Simulation summary

Cs1 Hf2 Lu1 O6 (Cmcm, #63) was studied in HSE, where its calculated band gap equals 6.20 eV. Within r²SCAN, Ba1 Bi4 Ga1 Ti3 (P6/mmm, #191) (NSP calculation) is found to have a calculated band gap of 0.00 eV. Fe1 Mo1 O4 (Cmmm, #65) was studied in r2SCAN+U, where its calculated band gap equals 1.24 eV. Within HSE, LiAsTeSe (Cm) is found to have a calculated band gap of 0.44 eV.